When a neutral vacancy on the gallium sublattice in ordered In0.5Ga0.5N in P3m1, #156 (under -1% of biaxial strain in the (0001) plane (on the ordered crystal's own axes), 36-atom cell) is calculated with GGA-PBE, the mean outward shift of the defect site's first shell of neighbours is 0.325 Å and the largest shift of a host atom is 0.341 Å.
When a neutral vacancy on the zirconium sublattice in Hf2ZrC3 in P-3m1, #164 (24-atom cell) is calculated with r²SCAN, the mean outward shift of the defect site's first shell of neighbours is 0.102 Å and the largest shift of a host atom is 0.104 Å.
When a neutral antimony antisite on the arsenic site (next to 1 Ga and 3 In) in InGa6As2Sb5 in R3m, #160 (42-atom cell) is calculated with r²SCAN, the mean outward shift of the defect site's first shell of neighbours is 0.136 Å and the largest shift of a host atom is 0.144 Å.
When a neutral silicon antisite on the germanium site (next to 2 Ge and 2 Si) in Ge2Si in F222, #22 (under -1% of biaxial strain in the (110) plane ({100} on the underlying cubic axes), 30-atom cell) is calculated with GGA-PBEsol, the mean outward shift of the defect site's first shell of neighbours is -0.040 Å and the largest shift of a host atom is 0.040 Å.
We ran PBE+D3(BJ) on a neutral titanium antisite on the tin site in TiSnS3Se in P3m1, #156 (24-atom cell) and found that its mean outward shift of the defect site's first shell of neighbours is -0.098 Å and its largest shift of a host atom is 0.141 Å.
We ran GGA-PBEsol on a neutral indium antisite on the copper site in InCuGa2O4 in P-6m2, #187 (32-atom cell) and found that its mean outward shift of the defect site's first shell of neighbours is 0.227 Å and its largest shift of a host atom is 0.230 Å.
When a neutral Au-on-Cd antisite in AuCdSn2 in P-3m1 (36-atom cell) is calculated with GGA-PBEsol, the mean outward shift of the defect site's first shell of neighbours is -0.083 Å and the largest shift of a host atom is 0.132 Å.
We ran LDA on a neutral vacancy on the strontium sublattice in fluorite strontium fluoride in Fm-3m, #225 (24-atom cell) and found that its mean outward shift of the defect site's first shell of neighbours is 0.148 Å and its largest shift of a host atom is 0.148 Å.
When a neutral Al-on-La antisite in LaYAl2O6 in R32 (40-atom cell) is calculated with GGA-PBEsol, the mean outward shift of the defect site's first shell of neighbours is -0.487 Å and the largest shift of a host atom is 0.487 Å.
We ran GGA-PBE on a neutral vacancy on the nitrogen sublattice in spinel silicon nitride (28-atom cell) and found that its mean outward shift of the defect site's first shell of neighbours is 0.004 Å and its largest shift of a host atom is 0.055 Å.
When a neutral Se-on-S antisite in Ga4TeSe2S in P3m1 (32-atom cell) is calculated with PBE+D3(BJ), the mean outward shift of the defect site's first shell of neighbours is 0.050 Å and the largest shift of a host atom is 0.050 Å.
We ran GGA-PBE on a neutral vacancy on the sulfur sublattice in ReSTe in I-4m2, #119 (24-atom cell) and found that its mean outward shift of the defect site's first shell of neighbours is -0.025 Å and its largest shift of a host atom is 0.059 Å.
We ran PBE+D3(BJ) on a neutral molybdenum antisite on the tungsten site in ordered W0.5Mo0.5Se2 in Pmma, #51 (24-atom cell) and found that its mean outward shift of the defect site's first shell of neighbours is -0.003 Å and its largest shift of a host atom is 0.005 Å.
We ran GGA-PBEsol on a neutral scandium antisite on the indium site (site 1 of 2) in ScIn2AlO6 in R3, #146 (40-atom cell) and found that its mean outward shift of the defect site's first shell of neighbours is -0.046 Å and its largest shift of a host atom is 0.062 Å.
When a neutral vacancy on the cobalt sublattice in CoNi in R-3m, #166 (32-atom cell) is calculated with r²SCAN, the mean outward shift of the defect site's first shell of neighbours is -0.031 Å and the largest shift of a host atom is 0.036 Å.
We ran GGA-PBEsol on a neutral Se-on-Li antisite in chalcopyrite LiInSe2 in I-42d (32-atom cell) and found that its mean outward shift of the defect site's first shell of neighbours is 0.133 Å and its largest shift of a host atom is 0.902 Å.